Formula; Symmetry; System; Functional; Remark; Calculated VBM–CBM gap [eV]; measured
UFe2CSi (100); Cmcm; slab thickness = 3.7 Å; GGA-PBEsol; -; 0.0; -
ordered In0.2Ga0.4Al0.4N (110); I4mm; slab thickness = 6.4 Å; r²SCAN; -; 0.6; -
La2RhGa (010); P2_1/m; slab thickness = 5.9 Å; r²SCAN; -; 0.0; -
Sc5SeS5; C2/m; (100) surface, 5.5 Å film; GGA-PBEsol; -; 0.0; -
Cs2GeSeTe (010); P2_1/m; slab thickness = 6.6 Å; HSE; -; 2.3; -
NbPd8 (100); I4/mmm; slab thickness = 16.5 Å; HSE; -; 0.0; -
Sr2Mn2SnO8; C2/m; -; HISS; -; 4.0; -
TiNb3; Fm-3m; -; r2SCAN+SOC; -; 0.0; -
Na3Ca2TaO6; Fddd; -; r²SCAN; -; 4.8; -
TiNb3C2N2; I4/mmm; -; optB88-vdW; -; 0.0; -
ordered Sc2Te0.5Se2.5; C2; -; OFR2; -; 1.1; -
TiO2; P6_222; -; GW (G₀W₀@PBE); -; 5.6; TiO2 (phase not stated): band gap 3.03 eV (300 K)
Sr2AuCu (010); P2_1/m; slab thickness = 6.7 Å; HSE; -; 0.0; -
Cs2RbScF6; Fm-3m; -; GGA-PBEsol; -; 6.7; -
IrPt (100); P4/nmm; slab thickness = 9.6 Å; vdW-DF3-opt2; -; 0.0; -
KAuGa2Te4; I-4; -; LAK; -; 0.0; -
IrRhCoNi (11-20); R3m; slab thickness = 5.3 Å; HSE; -; 0.0; -
Sc2Cu2Sn (110); Cmmm; slab thickness = 11.9 Å; HSE; -; 0.0; -
ScZrBi; -; film, in (001) orientation,, thickness ≈ 8 Å, indices referred to the ordered cell, Hf substituted for the outermost Sc; optB88-vdW; -; 0.0; -
ordered Zn0.2Cd0.8S0.4Te0.6; Cm; -; HLE17; -; 1.1; -
Zr2NbAu (110); P4/mmm; slab thickness = 9.7 Å; HSE; -; 0.0; -
PtPd4Cu4; I4/mmm; (110) surface, 11.4 Å film; r2SCAN+SOC; -; 0.0; -
VRh; Cmmm; (100) surface, 14.4 Å film; GGA-PBEsol; -; 0.0; -
CdInSbSe; R3m; -; r²SCAN; doubtful: the gap is so narrow that the bands may be crossed or inverted; 0.1; -
NiPtAl; Pnma; -; HSE; -; 0.0; -
CaLa2ZrO6 (10-10); R-3; slab thickness = 5.2 Å; r2SCAN+D3(BJ)-ATM; -; 3.4; -
YSc3Al2N6; Cm; -; GW (G₀W₀@r2SCAN); -; 1.4; -
ordered LiBa0.5Sr0.5Sb (11-20); P-3m1; slab thickness = 4.8 Å; HISS; -; 1.4; -
IrPt8 (110); I4/mmm; slab thickness = 11.7 Å; optB88-vdW; -; 0.0; -
Rb2MgHF3; -; film, in (100) orientation,, t_film ≈ 10 Å, surface ∥ parent {100}_tet, K replacing the outermost Rb; GGA-PBEsol; -; 4.1; -
TaNi (001); P4/nmm; slab thickness = 5.8 Å; HSE; -; 0.0; -
Cu3SbTe4; I-42m; -; SG4; -; 0.0; -